Calculated properties

Crystal & Case & Theory & Remark & Result \\
\hline
free-standing ZrO2 slab (parent phase: polar orthorhombic Pca21, orientation: (100), cation layers: 6) & polar axis c, 1×2 cell, bare, doped with 2 Dy for Zr and 1 O vacancy per 51 Å² cell, dopants in the middle layers & r2SCAN+rVV10 & not checked against measurements; the doped film is only metastable & mean change on doping in the bond vectors of cation layer 1 (counted from the surface, mean of both faces) 0.18 Å; mean change on doping in the bond vectors of cation layer 2 (counted from the surface, mean of both faces) 0.23 Å; mean change on doping in the bond vectors of cation layer 3 (counted from the surface, mean of both faces) 0.24 Å \\
free-standing (101) slab of tetragonal (P42/nmc) Hf0.5Zr0.5O2 with 6 cation layers & indexed on a 3.6 × 3.6 × 5.2 Å cell, Hf and Zr in alternate planes, bare, doped with 1 N for O and 1 F for O per 45 Å² cell, dopants in the second cation layer & r2SCAN+rVV10 & not checked against measurements; the doped film is only metastable & mean change on doping in the bond vectors of cation layer 1 (counted from the face near the dopants) 0.49 Å; mean change on doping in the bond vectors of cation layer 2 (counted from the face near the dopants) 0.46 Å; mean change on doping in the bond vectors of cation layer 3 (counted from the face near the dopants) 0.27 Å; mean change on doping in the bond vectors of cation layer 4 (counted from the face near the dopants) 0.13 Å; mean change on doping in the bond vectors of cation layer 5 (counted from the face near the dopants) 0.05 Å; mean change on doping in the bond vectors of cation layer 6 (counted from the face near the dopants) 0.05 Å \\
free-standing HfO2 slab (parent phase: polar orthorhombic Pca21, orientation: (001), cation layers: 6) & polar axis c, 1×2 cell, with 2 × (OH⁻ added on the positive face and H⁺ added on the negative face), doped with 2 In for Hf and 1 O vacancy per 52 Å² cell, dopants in the middle layers & r2SCAN+rVV10 & not checked against measurements & mean change on doping in the bond vectors of cation layer 1 (counted from the polarization's positive face) 0.02 Å; mean change on doping in the bond vectors of cation layer 2 (counted from the polarization's positive face) 0.04 Å; mean change on doping in the bond vectors of cation layer 3 (counted from the polarization's positive face) 0.16 Å; mean change on doping in the bond vectors of cation layer 4 (counted from the polarization's positive face) 0.31 Å; mean change on doping in the bond vectors of cation layer 5 (counted from the polarization's positive face) 0.52 Å; mean change on doping in the bond vectors of cation layer 6 (counted from the polarization's positive face) 0.49 Å \\
free-standing (110)-cut membrane of rutile-structured TiO2 (P42/mnm) comprising 6 cationic layers & 2×1 cell, bare, doped with 2 La for Ti and 1 O vacancy per 38 Å² cell, dopants in the second cation layer & r2SCAN+rVV10 & not checked against measurements & mean change on doping in the bond vectors of cation layer 1 (counted from the face near the dopants) 0.23 Å; mean change on doping in the bond vectors of cation layer 2 (counted from the face near the dopants) 1.14 Å; mean change on doping in the bond vectors of cation layer 3 (counted from the face near the dopants) 0.25 Å; mean change on doping in the bond vectors of cation layer 4 (counted from the face near the dopants) 0.10 Å; mean change on doping in the bond vectors of cation layer 5 (counted from the face near the dopants) 0.02 Å; mean change on doping in the bond vectors of cation layer 6 (counted from the face near the dopants) 0.01 Å \\
a free-standing (-111) film of 6 cation layers cut from monoclinic (P21/c) ZrO2 & with 2 H2O taken up on each face, doped with 2 N for O and 1 O vacancy per 44 Å² cell, dopants in the outermost cation layer & r2SCAN+rVV10 & not checked against measurements & mean change on doping in the bond vectors of cation layer 1 (counted from the face near the dopants) 0.33 Å; mean change on doping in the bond vectors of cation layer 2 (counted from the face near the dopants) 0.05 Å; mean change on doping in the bond vectors of cation layer 3 (counted from the face near the dopants) 0.02 Å; mean change on doping in the bond vectors of cation layer 4 (counted from the face near the dopants) 0.01 Å; mean change on doping in the bond vectors of cation layer 5 (counted from the face near the dopants) 0.00 Å; mean change on doping in the bond vectors of cation layer 6 (counted from the face near the dopants) 0.00 Å \\
free-standing (110)-cut membrane of rutile-structured TiO2 (P42/mnm) comprising 6 cationic layers & 2×1 cell, bare, doped with 2 Lu for Ti and 1 O vacancy per 38 Å² cell, dopants in the second cation layer & r2SCAN+rVV10 & not checked against measurements & mean change on doping in the bond vectors of cation layer 1 (counted from the face near the dopants) 0.22 Å; mean change on doping in the bond vectors of cation layer 2 (counted from the face near the dopants) 1.04 Å; mean change on doping in the bond vectors of cation layer 3 (counted from the face near the dopants) 0.19 Å; mean change on doping in the bond vectors of cation layer 4 (counted from the face near the dopants) 0.05 Å; mean change on doping in the bond vectors of cation layer 5 (counted from the face near the dopants) 0.01 Å; mean change on doping in the bond vectors of cation layer 6 (counted from the face near the dopants) 0.01 Å \\
slab model of the antipolar orthorhombic Pbca Hf0.5Zr0.5O2 (001) surface (free-standing, 6 cation layers) & indexed on a 10.0 × 5.2 × 5.1 Å cell, Hf and Zr in alternate planes, bare, doped with 2 Y for Hf and 1 O vacancy per 53 Å² cell, dopants in the second cation layer & r2SCAN+rVV10 & not checked against measurements; includes a lasting rearrangement of the host & mean change on doping in the bond vectors of cation layer 1 (counted from the face near the dopants) 0.94 Å; mean change on doping in the bond vectors of cation layer 2 (counted from the face near the dopants) 0.90 Å; mean change on doping in the bond vectors of cation layer 3 (counted from the face near the dopants) 0.36 Å; mean change on doping in the bond vectors of cation layer 4 (counted from the face near the dopants) 0.06 Å; mean change on doping in the bond vectors of cation layer 5 (counted from the face near the dopants) 0.02 Å; mean change on doping in the bond vectors of cation layer 6 (counted from the face near the dopants) 0.01 Å \\
free-standing (101) slab of tetragonal (P42/nmc) HfO2 with 6 cation layers & indexed on a 3.6 × 3.6 × 5.2 Å cell, bare, doped with 1 Y for Hf and 1 interstitial H per 45 Å² cell, dopants in the outermost cation layer & r2SCAN+rVV10 & not checked against measurements; the doped film is only metastable & mean change on doping in the bond vectors of cation layer 1 (counted from the face near the dopants) 0.23 Å; mean change on doping in the bond vectors of cation layer 2 (counted from the face near the dopants) 0.12 Å; mean change on doping in the bond vectors of cation layer 3 (counted from the face near the dopants) 0.05 Å; mean change on doping in the bond vectors of cation layer 4 (counted from the face near the dopants) 0.02 Å; mean change on doping in the bond vectors of cation layer 5 (counted from the face near the dopants) 0.01 Å; mean change on doping in the bond vectors of cation layer 6 (counted from the face near the dopants) 0.01 Å \\
a free-standing (001) film of 6 cation layers cut from monoclinic (P21/c) ZrO2 & 2×1 cell, bare, doped with 1 Ge for Zr per 54 Å² cell, dopants in the outermost cation layer & r2SCAN+rVV10 & not checked against measurements & mean change on doping in the bond vectors of cation layer 1 (counted from the face near the dopants) 0.36 Å; mean change on doping in the bond vectors of cation layer 2 (counted from the face near the dopants) 0.19 Å; mean change on doping in the bond vectors of cation layer 3 (counted from the face near the dopants) 0.06 Å; mean change on doping in the bond vectors of cation layer 4 (counted from the face near the dopants) 0.03 Å; mean change on doping in the bond vectors of cation layer 5 (counted from the face near the dopants) 0.02 Å; mean change on doping in the bond vectors of cation layer 6 (counted from the face near the dopants) 0.02 Å \\
unsupported 6-cation-layer HfO2 (-111) slab cleaved from the monoclinic P21/c phase & bare, doped with 1 Al for Hf and 1 F for O per 44 Å² cell, dopants in the middle layers & r2SCAN+rVV10 & not checked against measurements & mean change on doping in the bond vectors of cation layer 1 (counted from the surface, mean of both faces) 0.02 Å; mean change on doping in the bond vectors of cation layer 2 (counted from the surface, mean of both faces) 0.04 Å; mean change on doping in the bond vectors of cation layer 3 (counted from the surface, mean of both faces) 0.15 Å \\
a free-standing (101) film of 6 cation layers cut from tetragonal (P42/nmc) ZrO2 & indexed on a 3.6 × 3.6 × 5.2 Å cell, with 2 H2O taken up on each face, doped with 1 Al for Zr and 1 interstitial H per 45 Å² cell, dopants in the second cation layer & r2SCAN+rVV10 & not checked against measurements & mean change on doping in the bond vectors of cation layer 1 (counted from the face near the dopants) 0.38 Å; mean change on doping in the bond vectors of cation layer 2 (counted from the face near the dopants) 0.28 Å; mean change on doping in the bond vectors of cation layer 3 (counted from the face near the dopants) 0.10 Å; mean change on doping in the bond vectors of cation layer 4 (counted from the face near the dopants) 0.03 Å; mean change on doping in the bond vectors of cation layer 5 (counted from the face near the dopants) 0.01 Å; mean change on doping in the bond vectors of cation layer 6 (counted from the face near the dopants) 0.01 Å \\
free-standing (101) slab of tetragonal (P42/nmc) Hf0.5Zr0.5O2 with 6 cation layers & indexed on a 3.6 × 3.6 × 5.2 Å cell, Hf and Zr in alternate planes, bare, doped with 2 Gd for Hf and 1 O vacancy per 45 Å² cell, dopants in the middle layers & r2SCAN+rVV10 & not checked against measurements; the doped film is only metastable & mean change on doping in the bond vectors of cation layer 1 (counted from the surface, mean of both faces) 0.20 Å; mean change on doping in the bond vectors of cation layer 2 (counted from the surface, mean of both faces) 0.28 Å; mean change on doping in the bond vectors of cation layer 3 (counted from the surface, mean of both faces) 0.24 Å \\
free-standing HfO2 slab (parent phase: polar orthorhombic Pca21, orientation: (100), cation layers: 6) & polar axis c, 1×2 cell, bare, doped with 2 Sc for Hf and 1 O vacancy per 51 Å² cell, dopants in the outermost cation layer & r2SCAN+rVV10 & not checked against measurements & mean change on doping in the bond vectors of cation layer 1 (counted from the face near the dopants) 0.52 Å; mean change on doping in the bond vectors of cation layer 2 (counted from the face near the dopants) 0.12 Å; mean change on doping in the bond vectors of cation layer 3 (counted from the face near the dopants) 0.03 Å; mean change on doping in the bond vectors of cation layer 4 (counted from the face near the dopants) 0.01 Å; mean change on doping in the bond vectors of cation layer 5 (counted from the face near the dopants) 0.01 Å; mean change on doping in the bond vectors of cation layer 6 (counted from the face near the dopants) 0.00 Å \\
unsupported 6-cation-layer HfO2 (-111) slab cleaved from the monoclinic P21/c phase & 2×1 cell, bare, doped with 1 Si for Hf per 87 Å² cell, dopants in the outermost cation layer & r2SCAN+rVV10 & not checked against measurements & mean change on doping in the bond vectors of cation layer 1 (counted from the face near the dopants) 0.38 Å; mean change on doping in the bond vectors of cation layer 2 (counted from the face near the dopants) 0.09 Å; mean change on doping in the bond vectors of cation layer 3 (counted from the face near the dopants) 0.04 Å; mean change on doping in the bond vectors of cation layer 4 (counted from the face near the dopants) 0.02 Å; mean change on doping in the bond vectors of cation layer 5 (counted from the face near the dopants) 0.01 Å; mean change on doping in the bond vectors of cation layer 6 (counted from the face near the dopants) 0.00 Å \\
free-standing HfO2 slab (parent phase: polar orthorhombic Pca21, orientation: (111), cation layers: 6) & polar axis c, 1×2 cell, with 2 × (OH⁻ added on the positive face and H⁺ added on the negative face), doped with 2 La for Hf and 1 O vacancy per 90 Å² cell, dopants in the outermost cation layer at the polarization's positive face & r2SCAN+rVV10 & not checked against measurements & mean change on doping in the bond vectors of cation layer 1 (counted from the polarization's positive face) 0.41 Å; mean change on doping in the bond vectors of cation layer 2 (counted from the polarization's positive face) 0.08 Å; mean change on doping in the bond vectors of cation layer 3 (counted from the polarization's positive face) 0.02 Å; mean change on doping in the bond vectors of cation layer 4 (counted from the polarization's positive face) 0.00 Å; mean change on doping in the bond vectors of cation layer 5 (counted from the polarization's positive face) 0.00 Å; mean change on doping in the bond vectors of cation layer 6 (counted from the polarization's positive face) 0.00 Å \\
a free-standing (001) film of 6 cation layers cut from monoclinic (P21/c) HfO2 & 2×1 cell, bare, doped with 1 Ta for Hf and 1 N for O per 53 Å² cell, dopants in the second cation layer & r2SCAN+rVV10 & not checked against measurements & mean change on doping in the bond vectors of cation layer 1 (counted from the face near the dopants) 0.05 Å; mean change on doping in the bond vectors of cation layer 2 (counted from the face near the dopants) 0.07 Å; mean change on doping in the bond vectors of cation layer 3 (counted from the face near the dopants) 0.04 Å; mean change on doping in the bond vectors of cation layer 4 (counted from the face near the dopants) 0.01 Å; mean change on doping in the bond vectors of cation layer 5 (counted from the face near the dopants) 0.01 Å; mean change on doping in the bond vectors of cation layer 6 (counted from the face near the dopants) 0.00 Å \\
substrate-free ultrathin film of anatase-type TiO2 (parent space group I41/amd, (101) orientation, 6 cation layers) & 2×1 cell, bare, doped with 2 Ga for Ti and 1 O vacancy per 39 Å² cell, dopants in the outermost cation layer & r2SCAN+rVV10 & not checked against measurements & mean change on doping in the bond vectors of cation layer 1 (counted from the face near the dopants) 0.38 Å; mean change on doping in the bond vectors of cation layer 2 (counted from the face near the dopants) 0.07 Å; mean change on doping in the bond vectors of cation layer 3 (counted from the face near the dopants) 0.03 Å; mean change on doping in the bond vectors of cation layer 4 (counted from the face near the dopants) 0.01 Å; mean change on doping in the bond vectors of cation layer 5 (counted from the face near the dopants) 0.01 Å; mean change on doping in the bond vectors of cation layer 6 (counted from the face near the dopants) 0.01 Å \\
a free-standing (101) film of 6 cation layers cut from tetragonal (P42/nmc) HfO2 & indexed on a 3.6 × 3.6 × 5.2 Å cell, with 2 H2O taken up on each face, doped with 2 N for O and 1 O vacancy per 45 Å² cell, dopants in the second cation layer at the face with the lower vacuum level before doping & r2SCAN+rVV10 & not checked against measurements; includes the doped film's leaving its phase; sensitive to the arrangement of H & mean change on doping in the bond vectors of cation layer 1 (counted from the face with the higher vacuum level before doping) 0.09 Å; mean change on doping in the bond vectors of cation layer 2 (counted from the face with the higher vacuum level before doping) 0.23 Å; mean change on doping in the bond vectors of cation layer 3 (counted from the face with the higher vacuum level before doping) 0.42 Å; mean change on doping in the bond vectors of cation layer 4 (counted from the face with the higher vacuum level before doping) 0.57 Å; mean change on doping in the bond vectors of cation layer 5 (counted from the face with the higher vacuum level before doping) 0.51 Å; mean change on doping in the bond vectors of cation layer 6 (counted from the face with the higher vacuum level before doping) 0.12 Å \\
free-standing Hf0.5Zr0.5O2 slab (parent phase: polar orthorhombic Pca21, orientation: (001), cation layers: 6) & polar axis c, Hf and Zr in alternate planes, 1×2 cell, with 2 × (OH⁻ added on the positive face and H⁺ added on the negative face), doped with 1 Ce for Hf per 53 Å² cell, dopants in the outermost cation layer at the polarization's negative face & r2SCAN+rVV10 & not checked against measurements & mean change on doping in the bond vectors of cation layer 1 (counted from the polarization's positive face) 0.01 Å; mean change on doping in the bond vectors of cation layer 2 (counted from the polarization's positive face) 0.01 Å; mean change on doping in the bond vectors of cation layer 3 (counted from the polarization's positive face) 0.02 Å; mean change on doping in the bond vectors of cation layer 4 (counted from the polarization's positive face) 0.04 Å; mean change on doping in the bond vectors of cation layer 5 (counted from the polarization's positive face) 0.20 Å; mean change on doping in the bond vectors of cation layer 6 (counted from the polarization's positive face) 0.34 Å \\
free-standing (101) slab of tetragonal (P42/nmc) Hf0.5Zr0.5O2 with 6 cation layers & indexed on a 3.6 × 3.6 × 5.2 Å cell, Hf and Zr in alternate planes, bare, doped with 1 Ta for Hf and 1 N for O per 45 Å² cell, dopants in the second cation layer & r2SCAN+rVV10 & not checked against measurements; the doped film is only metastable & mean change on doping in the bond vectors of cation layer 1 (counted from the face near the dopants) 0.47 Å; mean change on doping in the bond vectors of cation layer 2 (counted from the face near the dopants) 0.45 Å; mean change on doping in the bond vectors of cation layer 3 (counted from the face near the dopants) 0.32 Å; mean change on doping in the bond vectors of cation layer 4 (counted from the face near the dopants) 0.16 Å; mean change on doping in the bond vectors of cation layer 5 (counted from the face near the dopants) 0.06 Å; mean change on doping in the bond vectors of cation layer 6 (counted from the face near the dopants) 0.06 Å \\
a free-standing (001) film of 6 cation layers cut from monoclinic (P21/c) ZrO2 & 2×1 cell, bare, doped with 2 Nd for Zr and 1 O vacancy per 54 Å² cell, dopants in the middle layers & r2SCAN+rVV10 & not checked against measurements; the doped film is only metastable & mean change on doping in the bond vectors of cation layer 1 (counted from the surface, mean of both faces) 0.18 Å; mean change on doping in the bond vectors of cation layer 2 (counted from the surface, mean of both faces) 0.32 Å; mean change on doping in the bond vectors of cation layer 3 (counted from the surface, mean of both faces) 0.40 Å \\